DFT results

We ran r²SCAN+rVV10 on monoclinic PbGeTe2 (Pm, monoclinic) and found that its magnetic moment is 0.00 μB/atom. When tetragonal Gd4Te7 (P-4m2, tetragonal) is calculated with Boltzmann equation in the hybrid HSE06, the share of the lattice thermal conductivity that is tunnelling between modes at 300 K by the Boltzmann equation in HSE06 is 20.18 % and the mean width of the phonons, as a share of their frequency, at 300 K by the Boltzmann equation in HSE06 is 3.46 %. We ran DFT-r2SCAN on Ga4SnSb2Te (I-42m) (temperature: 900, carriers: electrons, doping: 19) and found that its polar phonon's effective energy is 22 meV and its longitudinal modulus, as AMSET was given it is 89 GPa. When Pd5Au2Sn (I4/mmm) is calculated with r²SCAN+rVV10, with independent particles, the film's extinction coefficient k at 193 nm is 1.47, the film's refractive index n at 193 nm is 1.49 and the thickness for an optical density of 3 at 193 nm is 74 nm. We ran r²SCAN, from the Fermi surface on Nb2B3 (Cmcm) and found that its mean plasma frequency is 5.55 eV. When the (010) orthorhombic GdTaB4 surface (Pbam, orthorhombic) is calculated with DFT-r2SCAN, the surface energy is 2.49 J/m2. When Sc5Re2C7 (Cmmm) is calculated with DFT-r2SCAN, the formation energy is -0.61 eV/atom. When cubic ordered Ge0.125Si0.875 (P-43m, cubic) is calculated with AMSET without the carriers' screening of phonons (r²SCAN's bands fitted to HSE06's, with spin-orbit coupling), the Seebeck coefficient with 10¹⁹ electrons per cm³ at 600 K by AMSET is -358 μV/K, the rate at which polar phonons scatter electrons in the pure crystal at 600 K is 0 per ps and the share of polar phonons in the pure crystal's scattering of electrons at 600 K is 0.00 %. We ran Boltzmann equation in r²SCAN+U on rhombohedral Y3MoO6 (R-3, rhombohedral) (remark: without scattering by spins) and found that its ratio of the best direction's lattice thermal conductivity to the worst's at 300 K by the Boltzmann equation in r2SCAN+U is 1.18, its lattice thermal conductivity in its worst direction at 300 K by the Boltzmann equation in r2SCAN+U is 13.85 W/(m K) and its mean lattice thermal conductivity at 300 K by the Boltzmann equation in r2SCAN+U is 15.53 W/(m K). We ran DFT-r2SCAN on tetragonal Sc5MgAl4 (P4/mmm, tetragonal) and found that its density is 2.98 g/cm³, its energy above competing phases is 20 meV/atom, its cohesive energy is 4.01 eV/atom and its states at Fermi level is 0.48 per eV per atom. When Y3Pd2Zn9 (Immm) is calculated with DFT-r2SCAN, the shear modulus is 40 GPa and the Young's modulus is 106 GPa. When orthorhombic TmVO3 is calculated with DFT-r2SCAN, the bulk modulus is 207 GPa. We ran r²SCAN+rVV10 on SrLu2Se4 (Pnma) and found that its density-of-states mass of the electrons is 0.52 mₑ, its density-of-states mass of the holes is 1.07 mₑ, its electrons' least distance to the next band, among the states near their edge is 0.29 eV, its electron mass in the lightest direction is 0.24 mₑ, its electron mass in the heaviest direction is 1.01 mₑ and its distance from the electrons' edge to the other spin's is 0.00 eV. We ran DFT-r2SCAN on orthorhombic Pr3O4Br (Cmcm, orthorhombic) and found that its lattice thermal conductivity along a at 300 K by the Boltzmann equation in r2SCAN is 5.61 W/(m K), its lattice thermal conductivity along b at 300 K by the Boltzmann equation in r2SCAN is 2.76 W/(m K), its lattice thermal conductivity along c at 300 K by the Boltzmann equation in r2SCAN is 4.58 W/(m K), its free path beyond which half of the heat is carried at 300 K by the Boltzmann equation in r2SCAN is 12.3 nm, its mean lattice thermal conductivity with one isotope of each element at 300 K by the Boltzmann equation in r2SCAN is 4.33 W/(m K) and its share of the heat-carrying phonons' scattering that is by four-phonon collisions at 300 K by the Boltzmann equation in r2SCAN is 13.7 %. We ran DFT-r2SCAN on the (311) cubic Pd6Ag2P surface (Fm-3m, cubic) and found that its work function is 4.67 eV. When SrGa2As2 (P21/c) is calculated with r²SCAN+rVV10 with the gap of HSE06, with independent particles, the highest principal long-wave refractive index is 3.49 and the energy of the single oscillator that stands for its dispersion is 3.5 eV. When orthorhombic Cd3Te2S (Cmc2_1, orthorhombic) (temperature: 300) is calculated with DFT-HSE06, the lattice thermal conductivity in its best direction at 300 K by the Boltzmann equation in HSE06 is 4.68 W/(m K), the mean lattice thermal conductivity with one isotope of each element at 300 K by the Boltzmann equation in HSE06 is 4.33 W/(m K), the share of the heat-carrying phonons' scattering that is by four-phonon collisions at 300 K by the Boltzmann equation in HSE06 is 20.3 %, the free path beyond which half of the heat is carried at 300 K by the Boltzmann equation in HSE06 is 197.0 nm, the lattice thermal conductivity along a at 300 K by the Boltzmann equation in HSE06 is 4.12 W/(m K) and the lattice thermal conductivity along b at 300 K by the Boltzmann equation in HSE06 is 4.03 W/(m K). When Hf2(CN2)N2 (P-3m1) (temperature: 300) is calculated with Boltzmann equation in the hybrid HSE06, the mean lattice thermal conductivity at 300 K by the Boltzmann equation in HSE06 is 3.31 W/(m K), the lattice thermal conductivity in its worst direction at 300 K by the Boltzmann equation in HSE06 is 3.30 W/(m K), the ratio of the best direction's lattice thermal conductivity to the worst's at 300 K by the Boltzmann equation in HSE06 is 1.00, the mean width of the phonons, as a share of their frequency, at 300 K by the Boltzmann equation in HSE06 is 4.34 % and the share of the lattice thermal conductivity that is tunnelling between modes at 300 K by the Boltzmann equation in HSE06 is 8.77 %. When monoclinic K2CN2 (C2/m, monoclinic) is calculated with DFT-HSE06, the theoretical band gap is 4.67 eV. When BiScS3 (Pnma) is calculated with r²SCAN+rVV10, the formation energy is -1.33 eV/atom. We ran DFT-r2SCAN on tetragonal Sc2Mg2Ti (I4/mmm, tetragonal) and found that its density is 2.77 g/cm³, its energy above competing phases is 14 meV/atom, its cohesive energy is 3.25 eV/atom and its states at Fermi level is 0.47 per eV per atom. When the (100) GdFeO3-type SrRuO3 surface is calculated with DFT-r2SCAN, the surface energy is 1.34 J/m2. When MnP-type PtGe (Pnma) is calculated with DFT-r2SCAN, the rise of the highest Raman-active line for 1% of linear compression is 9.36 cm⁻¹. When cubic KSmB12 (Fm-3m, cubic) is calculated with DFT-r2SCAN, the formation energy is -0.39 eV/atom. We ran r²SCAN+rVV10 on monoclinic Ag3BiTe4 (C2/m, monoclinic) and found that its formation energy is -0.09 eV/atom. When LaSnO (P4/nmm) is calculated with Eliashberg theory (on r²SCAN's linear response, with PBEsol's spin-orbit correction), the Sommerfeld coefficient γ in r2SCAN, with any correction for spin-orbit coupling is 2.48 mJ/(mol K²), the superconducting temperature by anisotropic Eliashberg theory in r2SCAN, with any correction for spin-orbit coupling is 3.0 K, the electron-phonon coupling λ is 0.62, the superconducting temperature by isotropic Eliashberg theory is 1.5 K, the spread of the superconducting gap over the Fermi surface in r2SCAN, with any correction for spin-orbit coupling is 157 % and the London penetration depth without defects in r2SCAN, with any correction for spin-orbit coupling is 58 nm. We ran DFT-HSE06 on rhombohedral Sn3WO6 (R-3, rhombohedral) and found that its theoretical least direct gap is 1.65 eV, its theoretical band gap with spin-orbit coupling is 1.15 eV, its density is 7.06 g/cm³ and its energy above competing phases is 141 meV/atom. When the (001) monoclinic Tl2Cr3Te6 surface (C2/m, monoclinic) is calculated with DFT-r2SCAN, the work function is 3.77 eV. When hexagonal NaC6 (P6/mmm, hexagonal) is calculated with time-dependent r²SCAN, the main peak of electron energy loss by TDDFT is 23.7 eV. We ran DFT-r2SCAN on tetragonal La2O2Te (I4/mmm, tetragonal) and found that its magnetic moment is 0.00 μB/atom. When Hf3SiC2 (P63/mmc) is calculated with rev-vdW-DF2, the formation energy is -0.92 eV/atom. We ran HSE06+D3 on orthorhombic LiSnI3 (Cmc2_1, orthorhombic) and found that its theoretical least direct gap is 2.84 eV, its density is 4.92 g/cm³ and its energy above competing phases is 40 meV/atom.